Simulation summary

Sc6SbAs2Se3 (C2/m) by r2SCAN meta-GGA => formation energy -1.65 eV/atom